r²SCAN predicts that Ba1 Nb4 O11 (P6322, No. 182) has a strain at the best match to 4H-SiC(0001) that keeps its symmetry of 2.8 %, a smallest cell that fits 4H-SiC(0001) within 2% of 107 Å², a strain at the best simple match to 4H-SiC(0001) that keeps its symmetry of 2.8 % and a strain at the best simple match to 4H-SiC(0001) of 2.8 %.